Simulation summary

compound; theory; remark; result
dissociation of adsorbed CH₂CHC into CH₂CC* and H* on Al-terminated Al₃Ti(110); harmonic transition-state theory on r2SCAN+rVV10//rev-vdW-DF2; the same calculation in rev-vdW-DF2 missed its lab check on barriers; "log10(k_f/s⁻¹) at 200 °C 2.3; log10(k_f/s⁻¹) at 300 °C 4.3; log10(k_f/s⁻¹) at 400 °C 5.7; log10 of the reverse reaction rate per site in s⁻¹ at unit coverages and 300 °C 7.1"
gas-phase reaction TaI₅ + HCl → TaClI₄ + HI; PBE0-D3(BJ)//ωB97X-D3(BJ); the same calculation in ωB97M-V missed its lab check on activation energies; ΔH‡(298 K) relative to separated reactants on the singlet surface 5.2 kJ/mol